{"formula": "otherwise chlorine-covered, 2×1-reconstructed (001) surface of silicon", "case": "reaction PCl3(g) → PCl2* + Cl* (dissociative adsorption) at the two atoms of one dimer (bare Si and bare Si), simulation cell of area 2.36 nm²", "xc": "HSE06-D3(BJ)//r2SCAN+rVV10 with a ωB97M-V cluster correction", "remark": "not checked against measurements", "E(pre-reaction complex) − E(surface) − E(gas-phase reactant) [eV]": -0.88, "reaction energy relative to the separated reactants [eV]": -2.90}
{"formula": "bare Mo(110)", "case": "N atom (in C2H6N; bonded to 2 C, and to 2 Mo of the surface) of the adsorbed product of the step SiMe3(NMe2) → SiMe3* + NMe2*, coverage 0.89 per nm²", "xc": "r2SCAN on r2SCAN+rVV10 geometries", "remark": "the product may have lower forms", "Bader effective charge of nitrogen in the ground state [e]": -1.23, "QTAIM charge of N in the presence of the core hole, including the hole's charge [e]": -1.20, "adsorbate Bader electron gain in the core-hole state (overstates charge transfer)": 0.58}